Simulation summary

Compound, Symmetry, Case, Theory, Density of states within about 0.4 eV of the Fermi level [states/eV per atom], Largest spin moment on one atom [μB], Energy relative to the ferromagnetic start [meV per Co atom]
Co4Ga, I4/m, spins alternating (001) planes, PBEsol, 1.702, 0.000, 62.55